Simulation summary

Within r2SCAN on a learned potential's geometries, an extra H atom in amorphous Ru70Ta30 (mean over cells) (remark: a learned potential made the glass) is found to have an average site-to-site jump length along the minimum-barrier percolating pathway of 1.3 Å.